Calculated properties

Task: estimate the harmonic transition-state theory on optB88-vdW//rev-vdW-DF2 result for the reaction Ru(cymene)(chd)* → Ru(cymene)* + chd* on Ru(0001) precovered with 0.6 cymene per nm² (1.59 nm² cell, chd: 1,3-cyclohexadiene, cymene: p-cymene) (remark: the same calculation in rev-vdW-DF2 missed its lab check on clean surfaces' barriers; DFT didn't follow the whole path; the saddle is mainly another motion than the bond's breaking; may be too fast, as any rise to the separated fragments isn't counted).
Answer: log₁₀ of the forward rate constant k_f (s⁻¹) at 200 °C -21.8, log₁₀ of the forward rate constant k_f (s⁻¹) at 300 °C -15.6, log₁₀ of the forward rate constant k_f (s⁻¹) at 400 °C -11.1 and log10 γ (reaction probability per gas-phase collision with the surface, no blocking by the layer, 300 °C) -20.3

Task: estimate the harmonic transition-state theory on rev-vdW-DF2 result for the ligand dissociation step Ta(cyclo[CCHCHCHCH])(ad) → cyclo[CCHCHCHCH](ad) + Ta(ad) on the Al-terminated (110) facet of Al₃Ta (remark: this method missed its lab check on barriers; only an estimate, as no saddle converged).
Answer: log₁₀ of the forward rate constant k_f (s⁻¹) at 200 °C -13.7, log₁₀ of the forward rate constant k_f (s⁻¹) at 300 °C -9.0, log₁₀ of the forward rate constant k_f (s⁻¹) at 400 °C -5.6 and log10 of the backward rate constant in site⁻¹ s⁻¹ at 300 °C and unit coverages 9.4

Task: estimate the harmonic transition-state theory on optB88-vdW//rev-vdW-DF2 result for dissociation of adsorbed C₂H₄ into adsorbed CH₂CH and an adsorbed H atom on Si-terminated IrSi(011) (axes b < a < c) (remark: the same calculation in rev-vdW-DF2 missed its lab check on barriers).
Answer: log₁₀ of the forward rate constant k_f (s⁻¹) at 200 °C 5.8, log₁₀ of the forward rate constant k_f (s⁻¹) at 300 °C 7.1, log₁₀ of the forward rate constant k_f (s⁻¹) at 400 °C 8.0, log10 of the backward rate constant in site⁻¹ s⁻¹ at 300 °C and unit coverages 8.8 and log10 of the reactive sticking probability at 300 °C -1.1

Q: What does harmonic transition-state theory on RPBE//rev-vdW-DF2 give for the reaction SiCl3N(CH3)2* → N(CH3)2* + SiCl3* on Si-terminated tetragonal WSi2(112) (remark: only an estimate, as no saddle converged; the reactant is unbound in this method, so this means little)?
A: The log₁₀ of the forward rate constant k_f (s⁻¹) at 200 °C is 0.0, the log₁₀ of the forward rate constant k_f (s⁻¹) at 300 °C is 2.3 and the log₁₀ of the forward rate constant k_f (s⁻¹) at 400 °C is 3.9.

Q: What does harmonic transition-state theory on r2SCAN+rVV10//rev-vdW-DF2 give for the reaction Ti(N(CH3)2)2(C2H4)Cl* → Ti(N(CH3)2)2Cl* + C2H4* on Al-terminated Al3Ti(110) (remark: the same calculation in rev-vdW-DF2 missed its lab check on barriers; DFT didn't follow the whole path)?
A: The log₁₀ of the forward rate constant k_f (s⁻¹) at 200 °C is 6.7, the log₁₀ of the forward rate constant k_f (s⁻¹) at 300 °C is 7.8, the log₁₀ of the forward rate constant k_f (s⁻¹) at 400 °C is 8.6 and the log10 of the backward rate constant in site⁻¹ s⁻¹ at 300 °C and unit coverages is 5.6.

Task: estimate the harmonic transition-state theory on r2SCAN+rVV10//rev-vdW-DF2 result for the reaction cyclo[CH₂CH₂CH₂CH₂CH₂CH]* → cyclo[CH₂CH₂CH₂CH₂CHCH]* + H* on Si-terminated Mo₃Si(110) (remark: the same calculation in rev-vdW-DF2 missed its lab check on barriers).
Answer: log₁₀ of the forward rate constant k_f (s⁻¹) at 200 °C 1.2, log₁₀ of the forward rate constant k_f (s⁻¹) at 300 °C 3.4, log₁₀ of the forward rate constant k_f (s⁻¹) at 400 °C 4.9 and log10 of the backward rate constant in site⁻¹ s⁻¹ at 300 °C and unit coverages 9.9

Q: What does harmonic transition-state theory on rev-vdW-DF2 give for the reaction Cu(hfac)(cod)* + H* → Cu(cod)* + Hhfac* on Al-terminated θ-CuAl2(001) (Hhfac: hexafluoroacetylacetone (enol), cod: 1,5-cyclooctadiene, hfac: hexafluoroacetylacetonate) (remark: this method missed its lab check on barriers; a bond is so stretched that an adsorbate may be little more than its pieces; the barrier may be far too high, as the path may not begin at the reactant's lowest pose; only an estimate, as no saddle converged)?
A: The log10 of the forward rate constant in s⁻¹ at 200 °C, per site at unit coverages is 4.8, the log10 of the forward rate constant in s⁻¹ at 300 °C, per site at unit coverages is 6.1 and the log10 of the forward rate constant in s⁻¹ at 400 °C, per site at unit coverages is 7.1.

Q: What does harmonic transition-state theory on optB88-vdW//rev-vdW-DF2 give for the decomposition of adsorbed Zn(C₂H₅)(hfac) to adsorbed Zn(C₂H₅) and adsorbed hfac on Ir(111) (hfac: hexafluoroacetylacetonate) (remark: the same calculation in rev-vdW-DF2 missed its lab check on barriers)?
A: The log₁₀ of the forward rate constant k_f (s⁻¹) at 200 °C is 9.6, the log₁₀ of the forward rate constant k_f (s⁻¹) at 300 °C is 10.3, the log₁₀ of the forward rate constant k_f (s⁻¹) at 400 °C is 10.8, the log10 of the backward rate constant in site⁻¹ s⁻¹ at 300 °C and unit coverages is 11.5 and the log10 of the reactive sticking probability at 300 °C is 0.0.

Task: estimate the harmonic transition-state theory on r2SCAN+rVV10//rev-vdW-DF2 result for Al(CH₃)₂ClI* → Al(CH₃)ClI* + CH₃* on the Al-terminated γ-TiAl (110) surface (remark: the same calculation in rev-vdW-DF2 missed its lab check on barriers; the slab's lower magnetic state isn't used).
Answer: log₁₀ of the forward rate constant k_f (s⁻¹) at 200 °C -0.2, log₁₀ of the forward rate constant k_f (s⁻¹) at 300 °C 2.0, log₁₀ of the forward rate constant k_f (s⁻¹) at 400 °C 3.6 and log10 of the backward rate constant in site⁻¹ s⁻¹ at 300 °C and unit coverages -0.7

Task: estimate the harmonic transition-state theory on r2SCAN+rVV10//rev-vdW-DF2 result for the surface reaction CH₂NH₂_ads → CH₂_ads + NH₂_ads on RuAl(100), Al termination (remark: the same calculation in rev-vdW-DF2 missed its lab check on barriers; a stray imaginary mode, so a lower structure may lie near).
Answer: log₁₀ of the forward rate constant k_f (s⁻¹) at 200 °C 1.6, log₁₀ of the forward rate constant k_f (s⁻¹) at 300 °C 4.1, log₁₀ of the forward rate constant k_f (s⁻¹) at 400 °C 5.9 and log10 of the backward rate constant in site⁻¹ s⁻¹ at 300 °C and unit coverages 2.8

Q: What does harmonic transition-state theory on RPBE//rev-vdW-DF2 give for the surface reaction SiCl₃CH₃_ads → CH₃_ads + SiCl₃_ads on CoSi₂(111), Si termination (remark: a structure isn't fully relaxed; the reactant is unbound in this method, so this means little)?
A: The log₁₀ of the forward rate constant k_f (s⁻¹) at 200 °C is -7.5, the log₁₀ of the forward rate constant k_f (s⁻¹) at 300 °C is -3.9 and the log₁₀ of the forward rate constant k_f (s⁻¹) at 400 °C is -1.4.

Q: What does harmonic transition-state theory on optB88-vdW//rev-vdW-DF2 give for Rh(CH₃)(CO)₂* + H* → Rh(CO)₂* + CH₄* on RhAl(110) (Al/Rh termination) (remark: the same calculation in rev-vdW-DF2 missed its lab check on barriers)?
A: The log10 of the forward rate constant in s⁻¹ at 200 °C, per site at unit coverages is 4.6, the log10 of the forward rate constant in s⁻¹ at 300 °C, per site at unit coverages is 6.2, the log10 of the forward rate constant in s⁻¹ at 400 °C, per site at unit coverages is 7.2 and the log10 of the backward rate constant in site⁻¹ s⁻¹ at 300 °C and unit coverages is -1.0.

Task: estimate the harmonic transition-state theory on r2SCAN+rVV10//rev-vdW-DF2 result for the bond scission of adsorbed AlH₂Br that gives AlHBr* and H* on tungsten (110) (remark: the same calculation in rev-vdW-DF2 missed its lab check on barriers).
Answer: log₁₀ of the forward rate constant k_f (s⁻¹) at 200 °C 13.0, log₁₀ of the forward rate constant k_f (s⁻¹) at 300 °C 13.0, log₁₀ of the forward rate constant k_f (s⁻¹) at 400 °C 13.0, log10 of the backward rate constant in site⁻¹ s⁻¹ at 300 °C and unit coverages 10.8 and log10 of the reactive sticking probability at 300 °C 0.0

Task: estimate the harmonic transition-state theory on r2SCAN+rVV10//rev-vdW-DF2 result for CCCHO* → HCO* + C2* on Mo(110) (remark: the same calculation in rev-vdW-DF2 missed its lab check on barriers).
Answer: log₁₀ of the forward rate constant k_f (s⁻¹) at 200 °C 5.5, log₁₀ of the forward rate constant k_f (s⁻¹) at 300 °C 6.9, log₁₀ of the forward rate constant k_f (s⁻¹) at 400 °C 7.9 and log10 of the backward rate constant in site⁻¹ s⁻¹ at 300 °C and unit coverages 1.3

Task: estimate the harmonic transition-state theory on rev-vdW-DF2 result for scission of surface-bound SiCl₂SiCl₃ into surface-bound SiCl₃ and SiCl₂ on the Ni/Si termination of NiSi(111) (remark: this method missed its lab check on barriers; an earlier saddle may be higher).
Answer: log₁₀ of the forward rate constant k_f (s⁻¹) at 200 °C 7.8, log₁₀ of the forward rate constant k_f (s⁻¹) at 300 °C 8.6, log₁₀ of the forward rate constant k_f (s⁻¹) at 400 °C 9.1 and log10 of the backward rate constant in site⁻¹ s⁻¹ at 300 °C and unit coverages 1.5

Task: estimate the harmonic transition-state theory on rev-vdW-DF2 result for the elementary step CH₃OH* → CH₃O* + H* on Si-terminated MoSi₂(10-11) (hexagonal phase) (remark: this method missed its lab check on barriers).
Answer: log₁₀ of the forward rate constant k_f (s⁻¹) at 200 °C 10.6, log₁₀ of the forward rate constant k_f (s⁻¹) at 300 °C 11.0, log₁₀ of the forward rate constant k_f (s⁻¹) at 400 °C 11.3, log10 of the backward rate constant in site⁻¹ s⁻¹ at 300 °C and unit coverages 0.2 and log10 of the reactive sticking probability at 300 °C -0.6

Q: What does harmonic transition-state theory on r2SCAN+rVV10//rev-vdW-DF2 give for F atom transfer from adsorbed NbF₅ to the Si-terminated NbSi₂(10-12) surface, leaving NbF₄* (remark: the same calculation in rev-vdW-DF2 missed its lab check on barriers)?
A: The log₁₀ of the forward rate constant k_f (s⁻¹) at 200 °C is 12.4, the log₁₀ of the forward rate constant k_f (s⁻¹) at 300 °C is 12.4, the log₁₀ of the forward rate constant k_f (s⁻¹) at 400 °C is 12.5, the log10 of the backward rate constant in site⁻¹ s⁻¹ at 300 °C and unit coverages is 5.9 and the log10 of the reactive sticking probability at 300 °C is 0.0.

Q: What does harmonic transition-state theory on RPBE//rev-vdW-DF2 give for the bond-breaking step that turns adsorbed CoHCl into adsorbed CoCl plus hydrogen adatom on Al/Co-terminated CoAl(110) (remark: the program warned about an electronic state)?
A: The log₁₀ of the forward rate constant k_f (s⁻¹) at 200 °C is 13.0, the log₁₀ of the forward rate constant k_f (s⁻¹) at 300 °C is 13.1, the log₁₀ of the forward rate constant k_f (s⁻¹) at 400 °C is 13.1 and the log10 of the backward rate constant in site⁻¹ s⁻¹ at 300 °C and unit coverages is 10.0.

Q: What does harmonic transition-state theory on rev-vdW-DF2 give for the reaction Ta((CH3)3CN)(N(CH3)2)2(NH2)* → Ta((CH3)3CN)(HN(CH3)2)(N(CH3)2)(NH)* on N-terminated ε-TaN(10-11) (remark: this method missed its lab check on barriers)?
A: The log₁₀ of the forward rate constant k_f (s⁻¹) at 200 °C is 6.7, the log₁₀ of the forward rate constant k_f (s⁻¹) at 300 °C is 8.1, the log₁₀ of the forward rate constant k_f (s⁻¹) at 400 °C is 9.0 and the lg(k_rev/s⁻¹) at 300 °C is 3.7.

Q: What does harmonic transition-state theory on r2SCAN+rVV10//rev-vdW-DF2 give for the reaction Rh(acac)* + O* → Rh* + CH3C(O)2CHC(CH3)O* on Rh(211) (acac: acetylacetonate) (remark: the same calculation in rev-vdW-DF2 missed its lab check on barriers; the slab's lower magnetic state isn't used)?
A: The log10 of the forward rate constant in s⁻¹ at 200 °C, per site at unit coverages is -4.2, the log10 of the forward rate constant in s⁻¹ at 300 °C, per site at unit coverages is -1.2, the log10 of the forward rate constant in s⁻¹ at 400 °C, per site at unit coverages is 0.8 and the log10 of the backward rate constant in site⁻¹ s⁻¹ at 300 °C and unit coverages is 6.2.

Task: estimate the harmonic transition-state theory on r2SCAN+rVV10//rev-vdW-DF2 result for the surface reaction MoNBr(ads) → MoBr(ads) + N(ads) on the Mo/N termination of β-Mo₂N(001) (remark: the same calculation in rev-vdW-DF2 missed its lab check on barriers; the surface itself rearranges).
Answer: log₁₀ of the forward rate constant k_f (s⁻¹) at 200 °C 4.1, log₁₀ of the forward rate constant k_f (s⁻¹) at 300 °C 5.6, log₁₀ of the forward rate constant k_f (s⁻¹) at 400 °C 6.7 and log10 of the backward rate constant in site⁻¹ s⁻¹ at 300 °C and unit coverages 10.5

Task: estimate the harmonic transition-state theory on r2SCAN+rVV10//rev-vdW-DF2 result for the reaction Pt(MeCp)* → Pt(cyclo[C(CH2)CHCHCHCH])* + H* on Si-terminated PtSi(011) (axes b < a < c) (remark: the same calculation in rev-vdW-DF2 missed its lab check on barriers).
Answer: log₁₀ of the forward rate constant k_f (s⁻¹) at 200 °C 7.6, log₁₀ of the forward rate constant k_f (s⁻¹) at 300 °C 8.5, log₁₀ of the forward rate constant k_f (s⁻¹) at 400 °C 9.1 and log10 of the backward rate constant in site⁻¹ s⁻¹ at 300 °C and unit coverages -1.3

Q: What does harmonic transition-state theory on RPBE//rev-vdW-DF2 give for the reaction Al(CH3CH(CH2)CH3)3* → Al(CH3CH(CH2)CH3)2* + CH3CH(CH2)CH3* on Al/Ni-terminated NiAl(110) precovered with 12.2 Al per nm² (1.64 nm² cell) (remark: may be too fast, as any rise to the separated fragments isn't counted; the reactant is unbound in this method, so this means little)?
A: The log₁₀ of the forward rate constant k_f (s⁻¹) at 200 °C is 12.5, the log₁₀ of the forward rate constant k_f (s⁻¹) at 300 °C is 12.6 and the log₁₀ of the forward rate constant k_f (s⁻¹) at 400 °C is 12.6.

Q: What does harmonic transition-state theory on RPBE//rev-vdW-DF2 give for the surface reaction CH₃CH_ads → CH₃_ads + CH_ads on NiSi₂(111), Si termination?
A: The log₁₀ of the forward rate constant k_f (s⁻¹) at 200 °C is -7.7, the log₁₀ of the forward rate constant k_f (s⁻¹) at 300 °C is -4.0, the log₁₀ of the forward rate constant k_f (s⁻¹) at 400 °C is -1.4 and the log10 of the backward rate constant in site⁻¹ s⁻¹ at 300 °C and unit coverages is -5.9.